DFT-PBEsol gives HgZn2S3 (P63mc) a Debye characteristic temperature from elastic data of 258.9 K.